Calculated properties

With r²SCAN, we obtain for the Rh2CoAl (110) surface (Fm-3m, cubic) (thickness t = 8.3 Å) (remark: doubtful) a spin polarization near the Fermi level of -63.49 %.
With GGA-PBEsol, we obtain for the CrTiHfN3 (11-20) surface (P3m1, trigonal) (thickness t = 4.6 Å) (remark: not the ground state) a spin polarization near the Fermi level of 55.31 %.
Calculations on Ca7ZnRu2O12 (R32, rhombohedral) with GGA-PBEsol yield a spin polarization near the Fermi level of -74.02 %, a largest on-site spin moment of 1.335 Bohr magnetons and an enthalpy of mixing ΔH_mix from the R-3c end members Ca4RuO6 and Zn4RuO6 of -25.43 meV atom⁻¹.
Calculations on a slab cut parallel to the (001) plane of Co3PtNi2 (~10 Å thick, outermost Co replaced by Ru) with r²SCAN yield a spin polarization near the Fermi level of -56.91 % and a largest on-site spin moment of 2.019 Bohr magnetons.
Calculations on RhNiPt3 (Cm, monoclinic) with r²SCAN yield a spin polarization near the Fermi level of -21.97 %, a largest on-site spin moment of 1.019 Bohr magnetons and an enthalpy of mixing ΔH_mix from the I4/m end members RhNi4 and RhPt4 of -46.11 meV atom⁻¹.
Calculations on Ir2Ni10CuAu3 (Pmmm) with r²SCAN (remark: doubtful) yield a spin polarization near the Fermi level of -54.51 % and a largest on-site spin moment of 0.790 Bohr magnetons.
Calculations on a neutral Ni antisite on the Au site in Ni3AuC (Pm-3m, cubic) (supercell size: 35 atoms) with r²SCAN yield a spin polarization near the Fermi level of -19.53 % and a largest on-site spin moment of 1.188 Bohr magnetons.
Calculations on the Fe7Ga3 (110) surface (C2/m, monoclinic) (thickness t = 10.5 Å) with r2SCAN+rVV10 (remark: doubtful) yield a spin polarization near the Fermi level of -34.99 %.
Calculations on substitutional vanadium on the Au site in δ-AuSn (P63/mmc, hexagonal) (1 out of 16) with r2SCAN+rVV10 yield a spin polarization near the Fermi level of 4.34 % and a largest on-site spin moment of 2.601 Bohr magnetons.
Calculations on substitutional Sr on the Ba site in Ba4Fe3PbO12 (Im-3m, cubic) (1 out of 8) with GGA-PBEsol (remark: doubtful) yield a spin polarization near the Fermi level of -41.21 %.
Calculations on the MnNi2Ga3 (110) surface (P4/mmm, tetragonal) (thickness t = 7.7 Å) with r²SCAN yield a spin polarization near the Fermi level of -7.44 % and a largest on-site spin moment of 3.962 Bohr magnetons.
With GGA-PBEsol, we obtain for the MnFe2Ni3 (110) surface (C2/m, monoclinic) (thickness t = 9.3 Å) (remark: doubtful: the cells may be in different spin or electronic states, so their differences needn't come from the stated change) a spin polarization near the Fermi level of -41.54 % and a largest on-site spin moment of 3.292 Bohr magnetons.
Calculations on the Mn2ZrGe2 (100) surface (I4/mmm, tetragonal) (thickness t = 5.6 Å) with GGA-PBEsol yield a spin polarization near the Fermi level of -4.76 % and a largest on-site spin moment of 2.795 Bohr magnetons.
Calculations on Ca2FeO3Br (P4/nmm, tetragonal) with rVV10 (remark: not the ground state; doubtful: differences from other cells or methods may come from unequal k-meshes, smearings or other settings) yield a spin polarization near the Fermi level of -71.92 %.
Calculations on the Cr2Pt6B (111) surface (Fm-3m, cubic) (thickness t = 4.6 Å) with r²SCAN yield a spin polarization near the Fermi level of 60.58 %.
With r²SCAN, we obtain for a neutral O interstitial in LaFe3Ge2 (P63/mmc) (36-atom cell) a spin polarization near the Fermi level of -24.87 % and a largest on-site spin moment of 2.840 Bohr magnetons.